[GGA-PBE] α-Si3N4 (space group P31c), -2.4% biaxial strain in the (0001) plane (remark: doubtful): E_strained − E_unstrained = 18.62 meV atom⁻¹
[PET-MAD-S 1.6 (machine-learned potential)] phoenicochroite (CrPb2O5), +0.8% axial strain in the [100] direction: E_strained − E_unstrained = 0.210 meV atom⁻¹, uniaxial stress (+ tensile, − compressive) = 0.525 GPa
[PET-OMat-S (machine-learned potential)] Fe3Ni5 (space group Pmm2, orthorhombic), +1% biaxial strain parallel to (001), zero out-of-plane strain: E_strained − E_unstrained = 2.810 meV atom⁻¹, average in-plane stress (tensile positive) = 3.953 GPa
[GGA-PBEsol] Pb3Sn3S5Se (space group Cm), -3% biaxial strain in the (001) plane (remark: doubtful: the cells may differ in a second way, such as a distortion that only some of them made, so their differences needn't come from the stated change): E_strained − E_unstrained = 11.96 meV atom⁻¹
[PET-OMat-S (machine-learned potential)] ZrMoS4, atomically thin sheet, biaxial strain ε∥ = +2.4%: E_strained − E_unstrained = 14.49 meV atom⁻¹, mean in-plane stress (σxx + σyy)/2 (negative in compression) = 2.716 N/m
[PET-OMat-S (machine-learned potential)] Fe2InO4 (space group R-3m), +3% biaxial strain in the (0001) plane: E_strained − E_unstrained = 16.96 meV atom⁻¹, average in-plane stress (tensile positive) = 7.024 GPa
[revTPSS] Ba2ZrTiO6 (space group P4/mmm, tetragonal), -1.5% axial strain in the [110] direction: E_strained − E_unstrained = 2.770 meV atom⁻¹, uniaxial stress (+ tensile, − compressive) = -3.944 GPa
[SevenNet-l3i5 (machine-learned potential)] GeHfO4 (space group P2_1/m, monoclinic), +3% axial strain in the [100] direction (remark: doubtful): E_strained − E_unstrained = 3.609 meV atom⁻¹, uniaxial stress (+ tensile, − compressive) = 2.213 GPa
[MACE-MPA-0+D3(BJ) (machine-learned potential)] CsPbFBr2 (space group P4/mmm), -2.25% uniaxial strain along [110]: E_strained − E_unstrained = 0.934 meV atom⁻¹, uniaxial stress (+ tensile, − compressive) = -0.369 GPa
[GFN1-xTB (tight binding)] Si4C (space group Cm, monoclinic), biaxial ε∥ = +0.5%, (0001) plane: E_strained − E_unstrained = 0.518 meV atom⁻¹, average in-plane stress (tensile positive) = 1.025 GPa
[GGA-PBE] pyrochlore Lu2Ti2O7 (space group Fd-3m, cubic), biaxial ε∥ = -3%, (001) plane: E_strained − E_unstrained = 26.11 meV atom⁻¹, average in-plane stress (tensile positive) = -12.48 GPa
[MACE-MPA-0 (machine-learned potential)] Pt2Mo-type VNi2, -3% strain along [010], no Poisson relaxation: E_strained − E_unstrained = 8.737 meV atom⁻¹, uniaxial stress (+ tensile, − compressive) = -8.100 GPa